Computed values

| Formula | Space group | System | Theory | Remark | Result |
|---|---|---|---|---|---|
| W2SeTe3 | - | Mo substitutional on W (Mo_W) (next to 2 Se and 4 Te) in a sheet, 1 in 12 | HSEsol | doubtful | valence band maximum below the vacuum level 5.37 eV |
| LaScNi2Sn2 | P-3m1, no. 164 | - | GAM | - | incompressibility 75 GPa |
| La4MnOS6 | P6_3mc, no. 186 | neutral S vacancy (V_S) (5-fold site), 24-atom cell, from the pure elements | optPBE-vdW | not the ground state | E_f 3.78 eV |
| Cu2ZnGeTe4 | I-4, no. 82 | Ca substitutional on Zn (Ca_Zn), 1 in 4 | PET-OMat-S (machine-learned potential) | - | substitution energy E_sub -1.12 eV |
| MoSTe | - | Sb substitutional on Mo (Sb_Mo) (8-fold site) in a sheet, 1 in 12 | r2SCAN meta-GGA | - | CBM depth below vacuum 4.95 eV |
| In6NP4As | P3m1 | Sn substituting for In (site 2 of 6), 1 in 18 | DFT (PBEsol) | doubtful | substitution energy E_sub 0.56 eV |
| GaAl2AsSb2 | I-4m2 | (100) surface, 8.5 Å film | TASK | - | valence band maximum below the vacuum level 5.00 eV |
| (110)-oriented TaWCr2 surface | Fm-3m, no. 225 | 6.4 Å film | HSE03+SOC | - | near-Fermi-level density of states (DOS, window half-width ≈ 0.2 eV) 0.817 states/eV per atom |
| Y2ZrPd9 | P4/mmm, no. 123 | Pt substitutional on Pd (Pt_Pd) (site 4 of 4), 1 in 18 | rev-vdW-DF2 | doubtful: it includes the strain energy of another functional's geometry | substitution energy E_sub -0.30 eV |
| Hf3Zr2S5Se5 | Cm, no. 8 | 2D form, 1 layer | HSE06+D3(BJ) | - | calculated E_g 1.45 eV |
| Zr3Ru2Si4 | C2/m | (010) surface, 8.0 Å film | mBEEF | doubtful: it includes the strain energy of another functional's geometry | surface energy per unit area 2.06 J/m² |
| Nb3Pd | Pm-3n | - | HISS | - | near-Fermi-level density of states (DOS, window half-width ≈ 0.4 eV) 0.777 states/eV per atom |